First-principles data

Within mBEEF, NbCoNiAl [F-43m] (at 6 GPa) is found to have a net moment of 0.41 μB per atom.
MnIr3 [P4/mmm] (biaxial ε∥ = +0.75%, (110) plane) was studied in LDA (remark: not the ground state), where its net moment equals 0.00 μB per atom.
Within TM, Sr2TiRuO6 [I4/m] is found to have a net moment of 0.20 μB per atom.
NiCuC4N4 [Cmcm] was studied in r2SCAN+rVV10, where its net moment equals 0.10 μB per atom.
Within LDA+U, GdNbO4 [I4_1/amd] is found to have a net moment of 1.17 μB per atom.
beta-Co2As2O7 [C2/m] was studied in TM, where its net moment equals 0.55 μB per atom.
MgCdCu2O4 [R3m] was studied in LDA+U, where its net moment equals 0.21 μB per atom.
Fe4CoNiB4 [C2/m] was studied in PBEsol+SOC, where its net moment equals 0.81 μB per atom.
Within revTPSS, NaFe2BiO6 [R3] is found to have a net moment of 0.72 μB per atom.
MoIn2SbO8 [Cmmm] was studied in HSE06 (remark: not the ground state), where its net moment equals 0.08 μB per atom.
WV3S6Te2 [P3m1] was studied in HSE12s, where its net moment equals 0.26 μB per atom.
ZrVNb2 [Imm2] was studied in r2SCAN+D3(BJ), where its net moment equals 0.64 μB per atom.
Ca2Co3Au [R-3m] (+2% biaxial strain in the (10-10) plane, other dimensions held) was studied in PBEsol, where its net moment equals 0.62 μB per atom.
GdAuSTe [R-3m] was studied in HISS, where its net moment equals 1.75 μB per atom.
Within LDA, ErPtP [F-43m] is found to have a net moment of 0.96 μB per atom.
Ba2IrNiO6 [Fm-3m] (biaxial ε∥ = +1%, (001) plane) was studied in PBEsol (remark: doubtful: two programs disagree under PBEsol), where its net moment equals 0.49 μB per atom.